r²SCAN with the gap of HSE06, with independent particles run on Cu2HgSiSeS3 (space group Cm) finished: maximum principal index of refraction at λ = 1310 nm = 2.86
r²SCAN with the gap of HSE06, with independent particles run on Ge4Te3S (space group R3m) finished: maximum principal index of refraction at λ = 1310 nm = 5.85
r²SCAN with the gap of HSE06, with independent particles run on KBe2(BO3)F2 (space group R-3c) finished: maximum principal index of refraction at λ = 1310 nm = 1.48
r²SCAN with the gap of HSE06, with independent particles run on berndtite (SnS2) (space group P-3m1) finished: maximum principal index of refraction at λ = 1310 nm = 2.75